First-principles data

| formula | symmetry | system | method | remark | result |
|---|---|---|---|---|---|
| AsBr2Mg2SbTe4 | Cm, #8 | - | MACE-MPA-0 (machine-learned potential) | - | transverse speed of sound in a polycrystal 1.466 km/s; elastic Debye temperature 150.2 K |
| CaLaPTe(11-20) surface | R3m, #160 | 10.8 Å thick film | r2SCAN+SOC | doubtful: it includes the strain energy of another functional's geometry | surface energy 0.95 J/m2 |